DFT (r2SCAN) gives tetragonal RbMgP (P4/nmm, tetragonal) an electron effective mass of 0.21 m_0.

DFT-PBEsol gives InSb-IV (Cmcm) (+2.4% uniaxial strain along [001]) a length of lattice vector a of 6.012 Å, a cell parameter along the b axis of 6.186 Å, a cell length c of 17.69 Å, a ρ of 7.163 g cm⁻³, an average nearest-neighbor distance ⟨dNN⟩ of 2.979 Å and a shortest In–X distance (X in the first shell) of 3.006 Å. Experimentally, unstrained InSb (zincblende, F-43m) has a density of 5.7751 g/cm³ (300 K).

optB86b-vdW predicts that rhombohedral Y2Sc3In2N7 (R3m, rhombohedral) has a theoretical minimum direct band gap of 1.225 eV.

DFT (LDA) predicts that MgCdZn2S4 (P-42m) (+1% biaxial strain in the (001) plane) has a lowest Γ-point phonon frequency excluding acoustic modes (imaginary reported as negative) of 67.73 cm⁻¹.

SG4 predicts that rhombohedral SrThF6 (R-3, rhombohedral) has a lowest Γ-point phonon frequency excluding acoustic modes (imaginary reported as negative) of 39.55 cm⁻¹.

DFT (r2SCAN) predicts that cubic HfMnCuRh (F-43m, cubic) (in the unit cell of HfMnIrRh) has an average nearest-neighbor distance ⟨dNN⟩ of 2.737 Å and a mean Cu-site bond distance (CN = 8) of 2.737 Å.

hybrid DFT (HSE06) gives In4Ga2P3As3 (P3m1) (at 2 GPa) a mean atomic volume of 24.5 Å³ per atom.

r2SCAN+D3(BJ) predicts that monoclinic TeSe2 (C2/m, monoclinic) (+1% uniaxial deformation along [001]) has a mean atomic volume of 28.1 Å³ per atom.